Simulation summary

A sheet of InGaSe2 in No. 160 (1-layer) was studied in HSE06@PBE (remark: doubtful), where its valence band maximum below the vacuum level equals 6.31 eV.

The (11-20) surface of CsICl2 in R-3m (12.0 Å film) was studied in HSE06@PBE, where its valence band maximum below the vacuum level equals 6.46 eV.

Within HSE06@PBE, a sheet of In2SeS in No. 160 (3 ML) (remark: doubtful) is found to have a valence band maximum below the vacuum level of 6.34 eV.

Within DFT-LDA, the (11-20) facet of InGaPAs in No. 160 (4.1 Å thick layer) is found to have a valence band maximum below the vacuum level of 5.46 eV.

Within r2SCAN meta-GGA, the (1 1 1) facet of antifluorite lithium selenide in No. 225 (17.4 Å thick layer) is found to have a valence band maximum below the vacuum level of 4.75 eV.

The (0 1 0) facet of Hg2Zn3S4Se in No. 44 (5.9 Å thick layer) was studied in r2SCAN+D4, where its valence band maximum below the vacuum level equals 5.52 eV.

Within HSE06@PBE, a sheet of MgZnBr4 in No. 12 (1-layer) is found to have a valence band maximum below the vacuum level of 7.98 eV.

The (11-20) facet of Ga3P2As in No. 156 (3.9 Å thick layer) was studied in DFT (PBEsol), where its valence band maximum below the vacuum level equals 5.45 eV.

The (110) surface of NaC in I41/acd (9.6 Å film) was studied in PBE+D4, where its valence band maximum below the vacuum level equals 4.94 eV.

Within DFT (PBE), the (1 1 1) facet of cubic cadmium fluoride (15.9 Å thick layer) is found to have a valence band maximum below the vacuum level of 8.26 eV. Experiment gives CdF2 (Fm-3m) an ionisation energy of 11.7 eV (photoemission threshold, UPS).

The (110) surface of PbSn4Se5 in I4/mmm (9.0 Å film) was studied in r2SCAN meta-GGA, where its valence band maximum below the vacuum level equals 4.20 eV.

Within DFT (PBE), the (0 0 1) facet of cubic scandium nitride (13.6 Å thick layer) is found to have a valence band maximum below the vacuum level of 3.58 eV.